Computed values

compound; space group; system; theory; remark; result
Si dangling bond with two Ge back bonds and one O back bond near the interface between a HfO₂/SiO₂ stack and Si₀.₇₅Ge₀.₂₅(001) strained to the Si lattice constant; -; 0.4 Å into the Si0.75Ge0.25 from interface 4, the lower (001) face of Si0.75Ge0.25 against SiO2, total charge 0, reaction: Si-H + H′2 → Si-H′ + HH′; HISS; "one path at one site in one model; the same calculation in HSE06 missed its lab check"; backward barrier 2.50 eV
a-In-Ga-O (In:Ga = 1:5) containing an H_i defect; -; 180-atom supercell, sample 1, E_F at the CBM, referenced to ½H₂; r²SCAN; "a learned potential made the glass; not checked against measurements; includes a lasting rearrangement of the glass"; defect formation energy at the lowest-energy site (q = -1, OH beside two trapped electrons) 0.70 eV
third transition state in the aqueous cleavage of the Al-O bond of [Al(OH)3-OSi(OH)3]⁻ (a cluster model of a silicate of Al) by HF2⁻; -; "3 further explicit waters, etchant at 1 mol/L, a path on which the metal first binds the new group; at this point: Al-O breaks"; ωB97M-V/SMD//B3LYP-D4; continuum solvation is poor at so high a charge; "Wiberg bond index (WBI) for the Al-O bond to the departing group 0.12; intrinsic atomic orbital partial charge on the central aluminum atom 1.55 e; partial charge on the leaving oxygen from intrinsic atomic orbital analysis -1.04 e"
Mo; Im-3m; Mo-site Sb at the energy barrier top for 1/2[1-11] shear on (110); RPBE on r2SCAN geometries; "not checked against measurements; the reference site may not be converged"; segregation energy at the site closest to the fault plane (negative = bound) -0.796 eV
wurtzite GaN; -; sodium replacing gallium, q = -2, defect density 1×10²⁰ cm⁻³, without phonon-carrier scattering, orientational average; HSE06 (partly with r2SCAN force constants) + T-matrix and Boltzmann transport; "the same calculation in r2SCAN missed its lab check on dopants that give free carriers; the defect's scattering is probably a little low"; "phonon thermal conductivity at 300 K with mean free paths limited to 20 nm by boundary scattering 17.6 W m⁻¹ K⁻¹; phonon thermal conductivity at 300 K with mean free paths limited to 100 nm by boundary scattering 40.6 W m⁻¹ K⁻¹; phonon thermal conductivity at 300 K with mean free paths limited to 1000 nm by boundary scattering 77.9 W m⁻¹ K⁻¹"
an O vacancy near the interface of monoclinic HfO2(001) on amorphous SiO2; -; 5.9 Å into the monoclinic HfO2 from interface 1, at a site bonded to 3 Hf; HSE06; one site in one model; "net magnetic moment (spin only) in charge state -2 0.00 μB; closest Hf–Hf distance across the vacancy at charge -2 3.12 Å"
a shorted capacitor of tetragonal (P4mm) PbTiO3 (001) between Pt(001) electrodes; -; 17 cation planes thick, ending in PbO, fcc Pt strained to fit the film, abrupt single-domain model, with La in place of all the outermost cations at its top interface, polarized toward the top interface; RPBE on r2SCAN+rVV10 geometries; "not checked against measurements; carriers spilled into the film in r2SCAN+rVV10, so barriers and fields reflect a pinned band edge, not the interface"; through-thickness electric field in the film (positive along P, negative against it) -4.2 MV/cm
clean (0001) facet of Ru; -; reaction Ta(NMe2)5 → Ta(NMe2)4* + NMe2* (Ta(NMe2)5 = pentakis(dimethylamido)tantalum), cell footprint 1.01 nm², gas pressure set to 10 Pa; transition-state theory on optB88-vdW//r2SCAN+rVV10; "r2SCAN+rVV10 missed its lab check on sticking probabilities; crowded by its periodic images"; "log10(r_net / s⁻¹) per site at 150 °C, competing reactions neglected 4.1; log10(r_net / s⁻¹) per site at 250 °C, competing reactions neglected 4.1; log10(r_net / s⁻¹) per site at 350 °C, competing reactions neglected 2.0; log10(r_net / s⁻¹) per site at 450 °C, competing reactions neglected -0.8"